Calculated properties

1. Ni2AuSn (P4/mmm), In substituting for Sn, 1 in 8: DFT-r2SCAN D(E) averaged from about 0.4 eV below to about 0.4 eV above E_F 0.555 states/eV per atom
2. Hf2CSn MAX phase, neutral tin on the hafnium site (Sn_Hf), 32-atom cell: DFT-PBEsol D(E) averaged from about 0.4 eV below to about 0.4 eV above E_F 0.346 states/eV per atom
3. O5 Sn1 W1 (Pmma): DFT-PBEsol D(E) averaged from about 0.4 eV below to about 0.4 eV above E_F 0.161 states/eV per atom
4. orthorhombic SrCuO2, neutral lithium interstitial defect (Li_i), 32-atom cell: DFT-PBEsol D(E) averaged from about 0.4 eV below to about 0.4 eV above E_F 0.199 states/eV per atom
5. Al2 Ga3 In1 Sb6 (Cm): rev-vdW-DF2 (remark: doubtful: the cells may differ in a second way, such as a distortion that only some of them made, so their differences needn't come from the stated change) D(E) averaged from about 0.4 eV below to about 0.4 eV above E_F 0.398 states/eV per atom
6. Laves phase CsBi2 (Fd-3m), neutral Bi interstitial, 24-atom cell: DFT-PBEsol (remark: doubtful) D(E) averaged from about 0.4 eV below to about 0.4 eV above E_F 0.435 states/eV per atom
7. Al2 Nb1 Ru1 (I-4m2): DFT-r2SCAN D(E) averaged from about 0.4 eV below to about 0.4 eV above E_F 0.473 states/eV per atom
8. Zn (Cmcm): DFT-PBEsol D(E) averaged from about 0.4 eV below to about 0.4 eV above E_F 0.202 states/eV per atom, ħω_p (directional average) 9.259 eV, bulk resistivity × MFP, directional mean 9.098 10⁻¹⁶ Ω m² [expt.: Zn (P63/mmc): plasma energy 10 eV]